Calculated properties

CaLaMgAg intermetallic in F-43m, no. 216 was studied in DFT-r2SCAN, where its DOS(E_F) equals 0.64 per eV per atom.
Within r²SCAN+rVV10, C10H10AgN3O5 in P-1, no. 2 is found to have an effective mass m_n* for electrons 18° away from the c axis of 1.6 mₑ, an effective mass of conduction electrons along a direction inclined 13° to the reciprocal lattice vector a* of 2.1 mₑ and an electron effective mass m_e* (8° off the b-axis) of 4.6 mₑ.
EuTiF6 (europium titanium fluoride) in Fm-3m, no. 225 was studied in DFT-r2SCAN, where its shortest Ti–F distance equals 1.89 Å and its shortest Eu–F distance equals 2.36 Å.
RbNaSn2Br6 (rubidium sodium tin bromide) in R3, no. 146 was studied in r²SCAN+rVV10, where its energy above the convex hull equals 64 meV per atom, its cohesive energy per atom equals 3.00 eV atom⁻¹, its calculated density equals 3.87 g/cm^3 and its formation energy E_f calculated with spin–orbit coupling (SOC) equals -1.217 eV atom⁻¹.
Within DFT-r2SCAN, NbV2Ir3 intermetallic in P4/mmm, no. 123 is found to have a ratio of absorption cross-section to particle volume for a small sphere suspended in water at wavelengths of 400 to 700 nm of 7.8 μm²/μm³ and a ratio of absorption cross-section to particle volume for a small sphere suspended in water at wavelengths of 700 to 1350 nm of 4.4 μm²/μm³.
C14H14CuIN2O2 in Pc, no. 7 was studied in r²SCAN+SOC, where its spin splitting of the valence band equals 0.00 meV, its valence-band spin-splitting coefficient α equals 0.12 eV Å and its spin-orbit-induced spin splitting in the conduction band equals 0.00 meV.
Within DFT-r2SCAN, Rh2PdB2 (rhodium palladium boride) in Cc, no. 9 is found to have a mean atomic volume of 11.3 A^3/atom.
Ca2ScRhO6 (calcium scandium rhodium oxide) in P2_1/c, no. 14 was studied in DFT-r2SCAN, where its Ca 3d partial density of states at the Fermi level per eV per Ca atom equals 0.041, its Sc 3d partial density of states at the Fermi level per eV per Sc atom equals 0.061, its Rh 4d partial density of states at the Fermi level per eV per Rh atom equals 1.77 and its O 2p partial density of states at the Fermi level per eV per O atom equals 0.25.
NaNi2P3O10 in P2_1/m, no. 11 was studied in r²SCAN+U, where its total magnetic moment per atom equals 0.00 μB/atom.
MnInCrS4 (manganese indium chromium sulfide) in Imma, no. 74 was studied in DFT-r2SCAN, where its second-order elastic constant C11 equals 126 GPa, its second-order elastic constant C12 equals 43.8 GPa, its second-order elastic constant C13 equals 59.2 GPa, its second-order elastic constant C22 equals 133 GPa, its second-order elastic constant C23 equals 68.5 GPa and its second-order elastic constant C33 equals 114 GPa.
Within r²SCAN shifted to the HSE06 gap, CaGeS2 in Pmc2_1, no. 26 is found to have a refractive index n (λ → ∞) of 3.09, an electronic part of the relative permittivity (ε_el) of 9.53, a refractive index at 589 nm of 3.40, a long-wavelength Δn of 0.626, a Δn at 589 nm of 0.905 and a direct optical absorption onset E_onset at 1 μm⁻¹ of 1.11 eV.
SrTiNbIr2 in I-4m2 was studied in DFT-r2SCAN, where its avg. Im ε_inter for λ from 800 to 2500 nm equals 27.
Ta4FeCo intermetallic in I422, no. 97 was studied in DFT-r2SCAN, where its Fe spin moment magnitude (with SOC) equals 1.75 μB and its Co spin moment magnitude (with SOC) equals 0.74 μB.
Ba2SrCaAu in P4/mmm was studied in DFT-r2SCAN, where its average Ba Bader charge equals 0.89 e, its average Sr Bader charge equals -0.31 e, its average Ca Bader charge equals 0.65 e and its average Au Bader charge equals -2.12 e.
Y8Sn3GeTe4 in R-3m, no. 166 was studied in DFT-HSE06, where its calculated bandgap equals 0.00 eV.
Fr3InBi2 intermetallic in Ibam, no. 72 was studied in r²SCAN+rVV10, where its magnitude of the Bi quadrupole coupling constant equals 602 MHz and its position of the highest-frequency peak in the bismuth NQR spectrum equals 100 MHz.